Task: estimate the r2SCAN meta-GGA result for BaAg4PSb [R3m] (remark: doubtful: the average over energy may be far from the value at the Fermi level itself, and can even change the other way).
Answer: density of states within about 0.2 eV of the Fermi energy 0.141 states/eV per atom

Q: What does PET-MAD-S 1.6 (machine-learned potential) give for orthorhombic Mg3HgCdSe5 [Imm2]?
A: The Hill-averaged shear modulus G_H is 16.41 GPa, the polycrystalline Young's modulus (Hill) is 44.12 GPa, the Poisson's ratio (Voigt–Reuss–Hill average) is 0.344, the isotropic aggregate V_P is 3.827 km/s, the transverse sound velocity v_t of the polycrystalline aggregate is 1.865 km/s and the Debye temperature derived from elastic moduli is 206.7 K.

Q: What does PET-MAD-S 1.6 (machine-learned potential) give for tetragonal Ti3ZrO8 [P-4m2]?
A: The cell volume per atom is 12.1 A^3/atom.

Q: What does DFT-LDA give for trigonal Mo2Se3Te [P3m1] (biaxial ε_∥ = -0.75%, (0001) plane)?
A: The cell volume per atom is 20.2 A^3/atom.

Task: estimate the AM05 result for monoclinic ReW3V4Zr4 [C2/m] (uniaxial strain ε = -2% along [100]).
Answer: theoretical bandgap energy 0.00 eV

Q: What does DFT (PBE) give for cubic WBa3S6 [Fm-3m] (under 4.5 GPa pressure)?
A: The cell length a is 10.28 angstrom, the calculated density is 4.826 g/cm³, the mean NN distance is 2.646 angstrom, the distance from tungsten to the closest atom in its first coordination shell is 2.340 angstrom, the d_max from W to its first coordination shell is 2.340 angstrom and the relative volume change is -7.472 %.

Task: estimate the PBE+D3(BJ) result for tetragonal ZrGeTe [P4/nmm] (uniaxial strain ε = -2.4% along [001]).
Answer: energy relative to the unstrained structure 6.541 meV atom⁻¹ and tension-positive uniaxial stress -4.291 GPa

Task: estimate the PBE+D3(BJ) result for orthorhombic Mo3NbSe8 [Pmm2] (+3% [001] uniaxial strain, lateral dimensions fixed).
Answer: density of states within about 0.4 eV of the Fermi energy 0.271 states/eV per atom, energy relative to the unstrained structure 8.966 meV atom⁻¹ and tension-positive uniaxial stress 4.877 GPa